Q: What does rev-vdW-DF2 give for Rh(Me-amd)(CO)2 adsorbed on Rh(111) precovered with 15.9 Zn per nm² (1.57 nm² cell, Me-amd: N,N'-dimethylacetamidinate) (remark: this method missed its lab check on clean surfaces; a ligand is bound by another atom than usual)?
A: The weakening of adsorption relative to the clean surface (positive if weaker) is 2.24 eV.

Task: estimate the optB88-vdW//rev-vdW-DF2 result for C2H5 adsorbed on Ru(0001) precovered with 1.3 PhEt per nm² (1.59 nm² cell, PhEt: ethylbenzene) (remark: the same calculation in rev-vdW-DF2 missed its lab check on clean surfaces; the clean surface's cell may differ in width).
Answer: weakening of adsorption relative to the clean surface (positive if weaker) 0.17 eV

Q: What does r²SCAN+rVV10//rev-vdW-DF2 give for SiH3SiHSiH3 adsorbed on Ni-terminated δ-Ni2Si(100) (axes b < a < c) precovered with 2.9 PF3 per nm² (1.05 nm² cell) (remark: the same calculation in rev-vdW-DF2 missed its lab check on clean surfaces; the layer rearranges into a higher form than its reference, and a lower one may exist; an adsorbate has partly split; a bond is so stretched that an adsorbate may be little more than its pieces; an adsorbed state may be short-lived)?
A: The weakening of adsorption relative to the clean surface (positive if weaker) is 1.02 eV.

Q: What does r²SCAN+rVV10//rev-vdW-DF2 give for AlI3 adsorbed on Al/Sc-terminated Al3Sc(111) precovered with 7.7 Br per nm² (1.16 nm² cell) (remark: the same calculation in rev-vdW-DF2 missed its lab check on clean surfaces; it binds differently on the clean surface)?
A: The weakening of adsorption relative to the clean surface (positive if weaker) is 1.79 eV.

Q: What does RPBE//rev-vdW-DF2 give for Si3H8* on Mo3Si(110) (Si-terminated) with 14.8 F per nm² pre-adsorbed (slab cell with a surface area of 1.35 nm²) (remark: the same calculation in rev-vdW-DF2 missed its lab check on clean surfaces; the surface itself rearranges; the layer rearranges into a lower form than its reference; it may split as it lands; may include a further rebuilding of the surface; it binds differently on the clean surface)?
A: The weakening of adsorption relative to the clean surface (positive if weaker) is 1.23 eV.

Task: estimate the r²SCAN+rVV10//rev-vdW-DF2 result for N2O on MeCp-covered Ir(111) (MeCp coverage 1.9 nm⁻²) (slab cell with a surface area of 1.61 nm²) (remark: the same calculation in rev-vdW-DF2 missed its lab check on clean surfaces; the clean surface's cell may differ in width).
Answer: weakening of adsorption relative to the clean surface (positive if weaker) -0.30 eV

Q: What does rev-vdW-DF2 give for Mo((CH3)3CN)2(N(CH3)2)2 adsorbed on Mo(110) precovered with 24.0 B per nm² (slab cell with a surface area of 1.75 nm²) (remark: this method missed its lab check on clean surfaces; the search may have missed a lower arrangement of the layer)?
A: The weakening of adsorption relative to the clean surface (positive if weaker) is 0.41 eV.

Task: estimate the RPBE//rev-vdW-DF2 result for SiH2Cl2 adsorbed on Si-terminated CoSi2(111) precovered with 3.4 (EtCp) per nm² (1.49 nm² cell) (remark: the same calculation in rev-vdW-DF2 missed its lab check on clean surfaces; the layer has a lower arrangement that the search missed; the clean surface's cell may differ in width).
Answer: weakening of adsorption relative to the clean surface (positive if weaker) 0.07 eV

Task: estimate the rev-vdW-DF2 result for SiHCl3 adsorbed on Si-terminated tetragonal MoSi2(112) precovered with 2.4 (CH3)3CN per nm² (1.65 nm² cell) (remark: this method missed its lab check on clean surfaces; the clean surface's cell may differ in width).
Answer: weakening of adsorption relative to the clean surface (positive if weaker) 0.03 eV

Q: What does r²SCAN+rVV10//rev-vdW-DF2 give for C6H6 on Ru/Si-terminated RuSi(110) (CsCl type) with 14.4 Si/nm² precoverage (slab cell with a surface area of 0.97 nm²) (remark: the same calculation in rev-vdW-DF2 missed its lab check on clean surfaces; it binds differently on the clean surface)?
A: The weakening of adsorption relative to the clean surface (positive if weaker) is 0.29 eV.

Task: estimate the rev-vdW-DF2 result for SiH4* on NbSi2(10-12) (Si-terminated) with 9.1 Cl per nm² pre-adsorbed (slab cell with a surface area of 1.53 nm²) (remark: this method missed its lab check on clean surfaces; the surface itself rearranges; an adsorbed state may be short-lived; the layer has a lower arrangement that the search missed; the search may have missed a lower arrangement of the layer; may include a further rebuilding of the surface; it binds differently on the clean surface).
Answer: weakening of adsorption relative to the clean surface (positive if weaker) 0.59 eV

Q: What does RPBE//rev-vdW-DF2 give for Ti(N(CH3)2)4 adsorbed on Si-terminated C54-TiSi2(111) precovered with 7.7 CH3 per nm² (slab cell with a surface area of 1.82 nm²) (remark: the same calculation in rev-vdW-DF2 missed its lab check on clean surfaces; the surface itself rearranges; the clean surface was searched harder than the layer; it binds differently on the clean surface)?
A: The weakening of adsorption relative to the clean surface (positive if weaker) is 0.06 eV.